Computed values

Ca2La2N3 [No. 12]; r²SCAN; mean Bader charge (Ca): 1.37 e; mean Bader charge (La): 1.48 e; mean Bader charge (N): -1.90 e
SrMgIn6 [No. 38]; r²SCAN; reflectance (450 nm): 75 %; reflectance (550 nm): 74 %; reflectance (633 nm): 77 %; reflectance (650 nm): 77 %
C6H20CuNiO16 [P-1]; r²SCAN+U+rVV10; energy above hull: 46 meV/atom; density: 2.18 g/cm³
Sr2ScGaTe5 [No. 36]; HSE06; computed band gap: 1.31 eV
K3Li2RhF9 [P-3m1]; r²SCAN; energy above hull: 21 meV/atom; cohesive energy: 3.96 eV/atom; density: 3.34 g/cm³
Cr2MnFeN [P4/mmm]; r²SCAN + spin-orbit coupling; magnetic anisotropy constant: 1.18 MJ/m³; magnetic anisotropy energy: 0.11 meV per magnetic atom; spin magnetisation: 0.17 T
ZrPd15In4 [No. 123]; r²SCAN; resistivity times mean free path along worst axis: 32.5 ×10⁻¹⁶ Ω m²
CsCeS2 [R-3m]; r²SCAN+rVV10; electron mass (in the ab plane): 0.75 m_e; electron mass (along c): 0.71 m_e